Calculated properties

[r²SCAN] orthorhombic Ti4Zn3Ga(001) (No. 47), TiZn termination above TiZn and TiZn: E_vac − EF = 3.98 eV